Calculations on AlAs (F-43m) with Ge on 3.12% of the Al sites (6.8×10²⁰ cm⁻³) (periodic array of neutral dopants, at the undoped r2SCAN lattice, no spin-orbit coupling) with LAK on r²SCAN geometries (remark: not checked against measurements) yield a mean energy of the minority-spin Ge s level in the conduction band (above the valence band edge) of 2.27 eV, a bottom of the minority-spin Ge s level in the conduction band (above the valence band edge) of 2.03 eV, a top of the minority-spin Ge s level in the conduction band (above the valence band edge) of 2.38 eV, a filling of the minority-spin Ge s level in the conduction band of 2 % and a share on Ge of the minority-spin Ge s level in the conduction band of 29 %.